| crystal | space group | case | theory | remark | result |
|---|---|---|---|---|---|
| monoclinic indium germanate | - | neutral O monovacancy (V_{O}), site 2c at 0 0 0.5, O-rich | r²SCAN | - | defect formation energy 3.11 eV |
| Ba₃Sc₄O₉ | R3̄m | Sm substituting for Sc, site 6c at 0 0 0.16 | r²SCAN with HSE06 band edges | further charges may be stable | unpaired electrons outside 4f shells (charge 0) 0.00; unpaired electrons outside 4f shells (charge -1) 1 |